| formula | symmetry | system | method | remark | result |
|---|---|---|---|---|---|
| YAsTe(102) slab | Pnma, no. 62 | outermost layer a half-occupied layer of As, subsurface As, from the bulk band edges | hybrid DFT (HSE06) | - | electron affinity 4.63 eV |
| AgPtTeO6 | C2/c | (001) surface, ending in half a plane of Ag over 3 O | DFT (r2SCAN) | - | work function 6.35 eV |
| CaTiTeO₆(112̄2) slab | P312, no. 149 | outermost layer O, subsurface 2 O | DFT (r2SCAN) | - | filled surface states above valence top 0.57 eV; tensile surface stress averaged over directions 0.8 N/m |
| zirconium(IV) sulfide (ZrS₂) | P6₃mc, no. 186 | tantalum at the zirconium position | hybrid DFT (HSE06) | further charges may be stable | transition level above valence band (+1/0) 1.37 eV; transition level below conduction band (+1/0) 0.41 eV |